Simulation summary

Compound	Method	Remark	BDE(0 K) [eV]
gas-phase dissociation MoPhCl5 → MoCl5 + Ph	r2SCAN-D4//ωB97X-D3(BJ)	not checked against measurements	0.81